Computed values

With r²SCAN, we obtain for a neutral Se vacancy in BeZn3S2Se2 [Cmm2] (32-atom cell, from the pure elements) a defect formation enthalpy ΔHf of 3.52 eV.
Calculations on a neutral Co vacancy defect (site 2 of 3) in Co6NiSi7 [No. 12] (28-atom cell, chemical potentials of the pure elements) with GGA-PBEsol yield a defect formation enthalpy ΔHf of 0.62 eV.
With r²SCAN+SOC, we obtain for a neutral Mo vacancy defect in ordered V3W0.5Mo0.5 [No. 38] (32-atom cell, chemical potentials of the pure elements) (remark: doubtful: it includes the strain energy of another functional's geometry) a defect formation enthalpy ΔHf of 3.62 eV.
Calculations on the neutral O self-interstitial in Y6IrO12 [No. 148] (38-atom cell, chemical potentials of the pure elements) with r²SCAN yield a defect formation enthalpy ΔHf of 1.30 eV.
Calculations on a neutral Ga vacancy (site 3 of 5) in InGa5Al2P8 [Pm] (32-atom cell, from the pure elements) with LDA (remark: doubtful: it includes the strain energy of another functional's geometry) yield a defect formation enthalpy ΔHf of 4.32 eV.
With r²SCAN+rVV10, we obtain for a neutral Se vacancy in NaCrSe2 [P-3m1] (36-atom cell, from the pure elements) a defect formation enthalpy ΔHf of 3.23 eV.
Calculations on a neutral Pd vacancy in Zr4RuPd [P4/mmm] (24-atom cell, from the pure elements) with r²SCAN+SOC yield a defect formation enthalpy ΔHf of 2.29 eV.
Calculations on neutral H in an interstitial position in HfPdSi [No. 62] (24-atom cell, chemical potentials of the pure elements) with SCAN+rVV10 (remark: doubtful: it includes the strain energy of another functional's geometry) yield a defect formation enthalpy ΔHf of 0.20 eV.
Calculations on neutral Al on the Co site in Rh2CoAl4 [No. 123] (28-atom cell, chemical potentials of the pure elements) with HSE (remark: doubtful: it includes the strain energy of another functional's geometry) yield a defect formation enthalpy ΔHf of 0.24 eV.
With SOGGA, we obtain for the neutral Sr self-interstitial in SrLaGa2 [No. 2] (32-atom cell, chemical potentials of the pure elements) (remark: doubtful: it includes the strain energy of another functional's geometry) a defect formation enthalpy ΔHf of 1.52 eV.
Calculations on the neutral Zr self-interstitial in ordered Zr0.2Ti0.8S2 [No. 164] (45-atom cell, chemical potentials of the pure elements) with SevenNet-l3i5+D3(BJ) (machine-learned potential) (remark: doubtful: the cell, or its vacuum, may be too small for this result) yield a defect formation enthalpy ΔHf of -3.53 eV.
Calculations on a neutral Se vacancy defect (site 2 of 3) in Al2Se3 [No. 156] (45-atom supercell, Se-rich conditions) with r²SCAN+D3(BJ) yield a defect formation enthalpy ΔHf of 3.86 eV.